Calculated properties

Task: estimate the DFT (PBEsol) result for the (0001) surface of NbPd3 in P63/mmc.
Answer: surface energy 1.91 J/m2

Q: What does r2SCAN meta-GGA give for ScGa₇N₈(023) in Cm, #8?
A: The surface energy is 1.79 J/m2.

Q: What does r²SCAN+rVV10 give for Mg₅SeS₄ in R3̄m, #166?
A: The shear modulus is 48 GPa and the Young's modulus is 120 GPa.

Q: What does r2SCAN meta-GGA give for Ba₄Zn₄Ge₁₉(100) in I4̄2m, #121?
A: The surface energy is 0.72 J/m2.

Q: What does r2SCAN meta-GGA give for Ta9W6TlIn2 in Pmmn?
A: The mean surface energy of the equilibrium shape is 0.50 J/m², the share of the equilibrium shape on its main form of face is 85 %, the flatness of the equilibrium shape is 11.58, the elongation of the equilibrium shape is 1 and the sphericity of the equilibrium shape is 0.40.

Q: What does r²SCAN+D4 give for TbGeSe₃(100) in P2₁/c, #14 (remark: 4f levels left out)?
A: The ionization energy is 5.92 eV.

Q: What does r2SCAN meta-GGA give for ZnThN₂(112) in Pnma, #62 (remark: on (112), C next to Th, H to N)?
A: The energy of CH4's fragments side by side in r2SCAN is -0.53 eV.

Task: estimate the r2SCAN meta-GGA result for BaNb7O9 in P4/mmm.
Answer: bulk modulus 216 GPa

Task: estimate the HSEsol result for CsPb₃₀Se₃₀Br in R3̄, #148.
Answer: volume 28.8 Å³/atom

Q: What does r²SCAN+rVV10 give for RbTmZrSe₄ in P1̄, #2 (remark: 4f moments left out)?
A: The net magnetic moment is 0.00 μB/atom.

Task: estimate the r2SCAN meta-GGA result for V₂W₂O₁₁ in C2/m, #12.
Answer: net magnetic moment 0.00 μB/atom

Q: What does DFT (PBEsol) give for an interstitial hydrogen atom (Hᵢ) in Pr₆Y₁₇Mg₄Pt₇ in P6₃mc, #186 (remark: 4f moments left out)?
A: The binding energy of one added H atom is 0.91 eV, the volume that one added H atom takes up is 4.4 Å³ and the change of the cell's net moment with one H atom added is 0.00 μB.

Task: estimate the rev-vdW-DF2 result for Ta₂CTe₂ in P3̄m1, #164.
Answer: volume 19.6 Å³/atom

Task: estimate the an optimally tuned hybrid with spin-orbit coupling result for Ag3TaTe3Se in R3m.
Answer: computed band gap 2.18 eV

Q: What does r²SCAN+rVV10 give for RhTl in Pm-3m?
A: The volume is 17.5 Å³/atom.

Q: What does r2SCAN meta-GGA give for V₃W₂Re₂Os₂Al in I4/mmm, #139?
A: The shear modulus is 146 GPa and the Young's modulus is 376 GPa.

Task: estimate the r2SCAN meta-GGA result for Li8MgNi in P4mm.
Answer: bulk modulus 18 GPa

Task: estimate the r2SCAN meta-GGA result for Zr3N4 in Pnma.
Answer: mean surface energy of the equilibrium shape 1.76 J/m², share of the equilibrium shape on its main form of face 26 %, flatness of the equilibrium shape 1.08, elongation of the equilibrium shape 1.02, sphericity of the equilibrium shape 0.94 and formation energy of a 5 nm particle -1.631 eV per atom

Task: estimate the r2SCAN meta-GGA result for Li2Ba3CaSi2N6 in Cc.
Answer: net magnetic moment 0.00 μB/atom

Q: What does r2SCAN meta-GGA give for Ba₂HgTeO₆ in C2/m, #12?
A: The density is 7.55 g/cm³, the energy above competing phases is -12 meV/atom and the cohesive energy is 4.32 eV/atom.

Task: estimate the r2SCAN meta-GGA result for Sc3Ta2TlB8Bi in P3m1.
Answer: bulk modulus 109 GPa

Task: estimate the r2SCAN meta-GGA result for Ba₂HfS₅ in P2, #3.
Answer: formation energy -1.91 eV/atom

Task: estimate the r2SCAN meta-GGA result for Fe₂Pd₅(511̄) in C2/c, #15.
Answer: surface energy 1.66 J/m2

Task: estimate the RPA, on RPBE's structures result for NbZn₂Al(111) in P4/mmm, #123 (sites: 2).
Answer: adsorption energy of CO in the RPA -1.76 eV